## otherwise H-covered Ge(001)-2×1, reaction GeH3* → GeH* + H2(g) (elimination from an adsorbed fragment; the group's H leaves with one of its own H atoms) at the two atoms of one dimer (Ge-GeH3 and Ge-H), 2.56 nm² cell
r²SCAN+rVV10 results
remark: the surface rearranged as it relaxed
R(H-H) in the transition-state geometry, new bond: 1.23 angstrom
R(Ge-H) in the transition-state geometry, shorter of the two bonds broken: 1.64 angstrom
TS bond length of the longer of the two Ge–H bonds that are cleaved: 1.76 angstrom
lower-bound estimate of the transition structure's imaginary frequency: 934 cm-1

## 2×1-reconstructed Si(100) with both atoms of each dimer terminated by one H apiece, reaction Si-H* + SiH3Me → Si-SiH2Me* + H2 (SiH3Me = methylsilane), cell footprint 1.18 nm²
r²SCAN+rVV10 results
H-H separation at the saddle point (bond formed in the reaction): 0.80 angstrom
Si-Si separation at the saddle point (bond formed in the reaction): 3.71 angstrom
Si-H interatomic distance at the TS geometry (shorter of two bonds broken in the reaction): 2.10 angstrom
silicon–hydrogen distance in the transition state for the longer of the two such bonds broken in the reaction: 2.41 angstrom
minimum possible magnitude of the transition state's imaginary frequency: 324 cm-1

## Si0.5Ge0.5(100), with OH on each dimer's Si and H on its Ge, on alternate sides of the row, reaction Ge-H* + BuSH → Ge-SBu* + H2 (BuSH = butanethiol), 1.22 nm² cell
r²SCAN+rVV10 results
remark: one random arrangement of the alloy
H-H separation at the saddle point (bond formed in the reaction): 0.81 angstrom
dTS(S–Ge) of the bond formed in the reaction: 3.31 angstrom
dTS(Ge–H) of the bond cleaved in the reaction: 2.05 angstrom
dTS(S–H) of the bond cleaved in the reaction: 2.14 angstrom
minimum possible magnitude of the transition state's imaginary frequency: 721 cm-1

## β-Si₃N₄(0001) surface with 6.0 NH₂/nm² and 6.0 NH/nm², reaction N-H* + SiH4 → N-SiH3* + H2 (first ligand exchange), cell cross-section 1.50 nm² parallel to the surface
r²SCAN+rVV10 results
R(H-H) in the transition-state geometry, new bond: 1.20 angstrom
d(Si–N) at the TS (bond formed): 1.83 angstrom
d(N–H) at the TS (bond cleaved): 1.18 angstrom
d(Si–H) at the TS (bond cleaved): 1.98 angstrom
lower-bound estimate of the transition structure's imaginary frequency: 1136 cm-1